| Crystal | System | Method | Remark | Result |
|---|---|---|---|---|
| T-phase (P42/nmc) HfO₂ (001) film with 8 layers of metal ions and vacuum on both sides | indexed on a 3.6 × 3.6 × 5.2 Å cell, bare | LDA on r²SCAN+rVV10 geometries | not checked against measurements | surface energy (mean of both faces) 1.75 J/m2; energy relative to the bulk monoclinic (P21/c) phase 462.7 meV per cation; energy of the crystal that it was cut from relative to the bulk monoclinic (P21/c) phase 114.6 meV per cation; magnitude of the difference between its faces' vacuum levels 0.00 eV |
| gaseous TiCl | name: titanium monochloride | ωB97M-V//ωB97X-D3(BJ) | the doublet is spin-contaminated, so the true gap may differ much | electronic energy of the doublet relative to the quartet 0.30 eV |